{"formula": "Y4RuAl", "sg": "C2/c", "xc": "r2SCAN", "volume-specific absorption cross-section σ_abs/V of a small sphere in H₂O (400–700 nm) [μm²/μm³]": 18, "volume-specific absorption cross-section σ_abs/V of a small sphere in H₂O (700–1350 nm) [μm²/μm³]": 6.6}
{"formula": "Sc₄Ir₂Au", "sg": "R3̄m", "xc": "r2SCAN", "volume-specific absorption cross-section σ_abs/V of a small sphere in H₂O (400–700 nm) [μm²/μm³]": 17, "volume-specific absorption cross-section σ_abs/V of a small sphere in H₂O (700–1350 nm) [μm²/μm³]": 5.8}
{"formula": "Y2IrCu2", "sg": "C2/c", "xc": "r2SCAN", "volume-specific absorption cross-section σ_abs/V of a small sphere in H₂O (400–700 nm) [μm²/μm³]": 15, "volume-specific absorption cross-section σ_abs/V of a small sphere in H₂O (700–1350 nm) [μm²/μm³]": 6.1}
{"formula": "PaTc₂Al", "sg": "P4/mmm", "xc": "r2SCAN", "volume-specific absorption cross-section σ_abs/V of a small sphere in H₂O (400–700 nm) [μm²/μm³]": 9.3, "volume-specific absorption cross-section σ_abs/V of a small sphere in H₂O (700–1350 nm) [μm²/μm³]": 5.1}
{"formula": "Ba₂AuBi₅", "sg": "I4mm", "xc": "r2SCAN+rVV10", "volume-specific absorption cross-section σ_abs/V of a small sphere in H₂O (400–700 nm) [μm²/μm³]": 22, "volume-specific absorption cross-section σ_abs/V of a small sphere in H₂O (700–1350 nm) [μm²/μm³]": 4.9}
{"formula": "YAg₂Sn", "sg": "Pmmn", "xc": "r2SCAN", "volume-specific absorption cross-section σ_abs/V of a small sphere in H₂O (400–700 nm) [μm²/μm³]": 19, "volume-specific absorption cross-section σ_abs/V of a small sphere in H₂O (700–1350 nm) [μm²/μm³]": 5.1}
{"formula": "Ta2B", "sg": "I4/mcm", "xc": "r2SCAN", "volume-specific absorption cross-section σ_abs/V of a small sphere in H₂O (400–700 nm) [μm²/μm³]": 11, "volume-specific absorption cross-section σ_abs/V of a small sphere in H₂O (700–1350 nm) [μm²/μm³]": 4.5}
{"formula": "TaPd₅As", "sg": "P4/mmm", "xc": "r2SCAN", "volume-specific absorption cross-section σ_abs/V of a small sphere in H₂O (400–700 nm) [μm²/μm³]": 11, "volume-specific absorption cross-section σ_abs/V of a small sphere in H₂O (700–1350 nm) [μm²/μm³]": 3.4}